Computed values

We ran PBEsol+SOC on TiPdSi₂ in P2₁/m ((100) biaxial strain, ε = +2.4%) and found that its density of electronic states g(E) within roughly 0.2 eV on either side of the Fermi level is 0.345 states/eV per atom.

We ran PBEsol on WN in P6₃mc (ε_biax = +4.5% in the (0001) plane, all other strains zero) and found that its density of electronic states g(E) within roughly 0.2 eV on either side of the Fermi level is 0.777 states/eV per atom, its ⟨vF⟩ is 3.452 10⁵ m/s, its strain energy Es is 80.15 meV per atom and its half-trace of the in-plane stress tensor (compression negative) is 23.11 GPa.

We ran LDA on CdSnSe2 in P4mm and found that its density of electronic states g(E) within roughly 0.2 eV on either side of the Fermi level is 0.217 states/eV per atom and its ⟨vF⟩ is 4.758 10⁵ m/s.

When MoCrN in P4/nmm is calculated with rSCAN, the density of electronic states g(E) within roughly 0.2 eV on either side of the Fermi level is 0.489 states/eV per atom.

We ran PBE on TaNb₂CN₂ in P-6m2 and found that its density of electronic states g(E) within roughly 0.2 eV on either side of the Fermi level is 0.401 states/eV per atom.

When Hf₂SnSe₆ in Immm (at 1 GPa) is calculated with PBE, the density of electronic states g(E) within roughly 0.2 eV on either side of the Fermi level is 0.421 states/eV per atom.

When L10 NiFe in P4/mmm is calculated with r2SCAN+rVV10, the density of electronic states g(E) within roughly 0.2 eV on either side of the Fermi level is 0.585 states/eV per atom, the ⟨vF⟩ is 5.367 10⁵ m/s, the DOS spin polarization near EF is -56.00 % and the maximum atom-resolved spin moment is 2.900 μ_B. In experiments on Fe0.5Ni0.5 (alloy, Fm-3m), the ordered moment is 2.54 μB (single crystal, for Fe, 300 K, disordered, neutron scattering).

When CuS2 in Pnnm (+1.5% uniaxial strain along [100]) is calculated with revPBE, the density of electronic states g(E) within roughly 0.2 eV on either side of the Fermi level is 0.471 states/eV per atom, the strain energy Es is 1.055 meV per atom and the applied uniaxial stress (σ > 0 for tension) is 1.273 GPa.

We ran PBEsol on IrAgCu in Imm2 (at 3 GPa) and found that its density of electronic states g(E) within roughly 0.2 eV on either side of the Fermi level is 0.723 states/eV per atom and its ⟨vF⟩ is 4.593 10⁵ m/s.

We ran LDA on Ti₂IrPtSi₄ in Pm and found that its density of electronic states g(E) within roughly 0.2 eV on either side of the Fermi level is 0.434 states/eV per atom.

We ran PBEsol on LiCaIn₂ in F-43m and found that its density of electronic states g(E) within roughly 0.2 eV on either side of the Fermi level is 0.550 states/eV per atom and its ⟨vF⟩ is 5.865 10⁵ m/s.

We ran optB88-vdW on In₂AsSb in P-4m2 and found that its density of electronic states g(E) within roughly 0.2 eV on either side of the Fermi level is 0.445 states/eV per atom.

When PtSi₂C₂Sn in Imm2 (-1% axial strain in the [100] direction) is calculated with PBE (remark: doubtful), the density of electronic states g(E) within roughly 0.2 eV on either side of the Fermi level is 0.144 states/eV per atom.

We ran optB88-vdW on NiAs-type MoN and found that its density of electronic states g(E) within roughly 0.2 eV on either side of the Fermi level is 0.498 states/eV per atom and its ⟨vF⟩ is 6.602 10⁵ m/s.

When Sr2TiMoO6 in I4/m (+1% biaxial strain in the (110) plane) is calculated with PBEsol, the density of electronic states g(E) within roughly 0.2 eV on either side of the Fermi level is 0.326 states/eV per atom, the maximum atom-resolved spin moment is 0.000 μ_B, the strain energy Es is 3.106 meV per atom and the half-trace of the in-plane stress tensor (compression negative) is 3.972 GPa.

We ran PBEsol on GeSb₂SeTe₃ in R3m (+1.2% axial strain in the [0001] direction) (remark: doubtful) and found that its density of electronic states g(E) within roughly 0.2 eV on either side of the Fermi level is 0.236 states/eV per atom.